According to r2SCAN, NaSr2Y2Os6Si6 (space group I4/mmm) has an E_f of -0.55 eV atom⁻¹.
According to r2SCAN+rVV10, CsInAs (space group Immm) has a bulk modulus B0 of 19 GPa.
At the r2SCAN level, orthorhombic Ti4VN5 (space group Immm) shows a maximum local moment m_max of 1.46 μB, a magnetic polarization J of 0.00 T, an absolute value of the spin polarization at EF of 0.00 % and an energetic preference for ferromagnetism over the lowest-lying alternative ordering of -116 meV per magnetic atom.
At the r2SCAN+rVV10 level, AlAsO4 (space group P21/c) shows a density ρ of 5.15 g/cm^3, an E_hull (compound itself excluded from the hull) of -98 meV/atom and an atomisation energy per atom of 5.27 eV atom⁻¹. Experiment gives AlAsO4 (P3121) a density of 3.25 g/cm³.
At the r2SCAN+rVV10, against HSE06's band edges level, Cu at the Zn position (Cu_Zn) in rhombohedral ZnInAsSe (space group R3m) shows a trap depth of the deepest defect level, relative to the nearest band edge of 0.30 eV and a Cu acceptor binding energy measured from the VBM of 0.30 eV.
According to r2SCAN, orthorhombic iron diboride (space group Pmmn) has a density ρ of 5.65 g/cm^3, an E_hull (compound itself excluded from the hull) of 65 meV/atom, an atomisation energy per atom of 5.79 eV atom⁻¹ and an electronic density of states at the Fermi level N(EF) of 0.18 per eV per atom.
At the r2SCAN+rVV10 level, tetragonal Cs2CdO2 (space group I4/mmm) shows an average volume per atom of 27.4 Å³/atom.
According to r2SCAN, the (0 0 1) surface of orthorhombic TaCoB (space group Pnma) has a γ_surf of 3.38 J/m^2.
At the r2SCAN level, trigonal Sr3MnGe2O9 (space group P-3m1) shows an average volume per atom of 11.0 Å³/atom.
At the r2SCAN level, the (0 1 1) surface of orthorhombic CaCeHfPN5 (space group Fmmm) shows a γ_surf of 1.22 J/m^2.
At the r2SCAN level, orthorhombic Mg3BeS4 (space group Pmn2_1) shows a r2SCAN electronic dielectric constant of 4.05.
At the r2SCAN+rVV10 level, monoclinic IrOsSbTeSeS (space group P2_1) shows a G of 101 GPa and a modulus of elasticity in tension of 250 GPa.
According to r2SCAN, the (0 1 0) surface of orthorhombic YRuSi2 (space group Cmcm) has a WF of 4.62 eV.
According to r2SCAN, CsC8 (space group P6222) has a density ρ of 2.99 g/cm^3, an E_hull (compound itself excluded from the hull) of -25 meV/atom, an atomisation energy per atom of 6.93 eV atom⁻¹ and an electronic density of states at the Fermi level N(EF) of 0.18 per eV per atom.
According to r2SCAN+rVV10, hexagonal Pb2Sc5Zr2N6 (space group P6_3/mmc) has a G of 92 GPa and a modulus of elasticity in tension of 222 GPa.
At the r2SCAN level, monoclinic Ba2Sr2Ta3NbO14 (space group Cm) shows a density ρ of 6.85 g/cm^3, an E_hull (compound itself excluded from the hull) of 0 meV/atom and an atomisation energy per atom of 6.83 eV atom⁻¹.